Formula, Space group, Case, Theory, Remark, Result
otherwise H-covered Si(110), -, "band of the antisymmetric Ge-H stretch of GeH3 bonded to Ge (one mode per cell) at the reacting site before the step GeH3* → GeH* + H2(g) (at two bonded surface atoms (Ge-GeH3 and Ge-H)), 1.3 nm² cell", r²SCAN+rVV10, -, "average length of the stretching bonds 1.532 Å; interatomic force constant along the bond axis, from the Cartesian Hessian 15.6 eV/Å²"
substitutional nitrogen impurity (N_O) in an amorphous oxide of In and Ga in the atomic ratio 1:1, -, "at an O site originally bonded to Ga at 1.84 Å, Ga at 1.86 Å, In at 2.08 Å", DD-PBE0, "a learned potential made the glass; not checked against measurements, and a related check on crystals missed; a single hole may be bound too weakly; one site in one model", E_CBM - E(0/1+) 0.85 eV; E_CBM - E(1-/0) 0.82 eV; E(0/1+) - E_VBM 2.73 eV; E(1-/0) - E_VBM 2.76 eV
underdense amorphous InGaZnO₄ of density 5.24 g/cm³, -, "O atom (bonded to 2 In and 2 Zn at 1.94 to 2.43 Å), defect-free, quenched sample 7", HSE06 on r²SCAN geometries, such values missed their lab check; a learned potential made the glass, nuclear quadrupole coupling constant C_Q of ¹⁷O 2.39 MHz
Cu, Fm3̄m, "free-standing 1.07 nm thick (100) film, 6 atomic layers, with 7.8 O atoms/nm² adsorbed in an ordered layer on the top face, 300 K, current along [011]", RPBE on rescaled r²SCAN geometries, not checked against measurements, ballistic electrical conductance per unit width with a rigid -0.2 eV shift of the Fermi level 10.9 G₀/nm; ballistic electrical conductance per unit width with a rigid -0.1 eV shift of the Fermi level 11.2 G₀/nm; ballistic electrical conductance per unit width with a rigid +0.1 eV shift of the Fermi level 11.7 G₀/nm; ballistic electrical conductance per unit width with a rigid +0.2 eV shift of the Fermi level 10.6 G₀/nm
"thermal ALD CoAl film grown on the Al/Co-terminated (110) surface of CoAl by dosing Co(N,N'-dimethylacetamidinate)2 before AlH(CH₃)₂ in each cycle", -, "doses: 10 Pa for 2 s then 100 Pa for 10 s, with 5 s purges, Me-amd: N,N'-dimethylacetamidinate", a mean-field microkinetic model on rev-vdW-DF2 (worse than guessing on published processes), "this model missed its lab check; the model has no sink for the precursor's carbon, so any that stays limits growth; no growth of CoAl, with solid C favoured; that may be false, as this functional puts deposition too far uphill", net growth per cycle (GPC) of Al at 100 °C 0.00 atoms/nm²; net growth per cycle (GPC) of Co at 100 °C 0.00 atoms/nm²
"model native oxide of Mo: a-MoO₃, 4.1 OH nm⁻²", -, "reaction Ru(dmpd)2 → C14H21Ru* + H* (by C-H scission; Ru(dmpd)2 = bis(2,4-dimethylpentadienyl)ruthenium), 1.46 nm² cell, gas at 10 Pa", transition-state theory on HSE06-D3(BJ)//r²SCAN+rVV10, "r2SCAN+rVV10 missed its lab check on sticking probabilities; a structure isn't fully relaxed; from a constrained structure, not a true saddle; includes a surface proton's move; its electronic state is in doubt; one patch of a glass that a learned potential made; with estimated vibrations", "lg(k/s⁻¹) for the reaction starting from the adsorbed state, 250 °C -3.7"
amorphous In-Ga-Zn oxide (In:Ga:Zn = 4:2:3), -, "Zn atom (bonded to 4 O; 2.60 Å from the defect) at an O vacancy (charge 0; the missing O was bonded to 2 In and 2 Zn; nearest metals In at 2.1 Å, Zn at 2.1 Å, Zn at 2.6 Å, In at 3.2 Å and In at 3.5 Å)", DFT-r2SCAN, not checked against measurements; a learned potential made the glass; it may ionize in a larger cell; includes a lasting rearrangement of the glass; with the core hole its sign may differ, "Zn 1s binding energy shift in the initial-state approximation, relative to the Zn mean in the pristine film 0.33 eV; initial-state contribution to the Zn 1s binding energy shift, referenced to the same atom with no defect present 0.39 eV"
bare Ru(0001), -, "reaction [C4H9S]* + RuCpEt(CO)2 → [C4H9S]Ru(C5H5)Et(CO)* + CO (RuCpEt(CO)2 = dicarbonyl(cyclopentadienyl)(ethyl)ruthenium) at a full inhibitor layer of butanethiol (bound by BuSH → C4H9S* + ½ H2; 5.7 per nm²), less one molecule per cell,, 1.57 nm² cell, gas at 10 Pa", transition-state theory on r²SCAN+rVV10, "not checked against measurements; from a constrained structure, not a true saddle; the final products' energy is unknown; with estimated vibrations", "log10 of the site-normalized net reaction rate in s⁻¹ at 150 °C, with competing channels neglected -26.5; log10 of the site-normalized net reaction rate in s⁻¹ at 250 °C, with competing channels neglected -22.1; log10 of the site-normalized net reaction rate in s⁻¹ at 350 °C, with competing channels neglected -19.0"
2H-WSe2, P63/mmc, As on W's site, DD-RSH-CAM, this method missed its lab check, E(1-/0) - E_VBM 0.57 eV; E_CBM - E(1-/0) 0.94 eV
cubic SrTiO₃, -, "substitutional Y on the Ti site, with the pure elements as reservoirs", rev-vdW-DF2 with HSE06 band edges, not checked against measurements, midgap formation energy 1.89 eV; defect charge state q (E_F at midgap) -1 e
substoichiometric polar Pca2_1 Hf₀.₇₅Zr₀.₂₅O₂ with uncompensated oxygen vacancies occupying 6.25% of the O sublattice, -, "stress-free, one quasi-random Hf24Zr8O60 cell", DFT-r2SCAN, not checked against measurements, theoretical energy gap (counting any defect levels) 1.02 eV
free-standing (110) slab of tetragonal (P42/nmc) HfO₂ with 6 cation layers, -, "indexed on a 3.6 × 3.6 × 5.2 Å cell, with 2 H2O taken up on each face per 26 Å² cell", r²SCAN+rVV10, not checked against measurements; it may have no barrier to the lower form; only metastable, "mean cation q_Bader (cation layer 1 from the surface, two-face average) 2.70 e; mean cation q_Bader (cation layer 2 from the surface, two-face average) 2.66 e; mean cation q_Bader (cation layer 3 from the surface, two-face average) 2.67 e"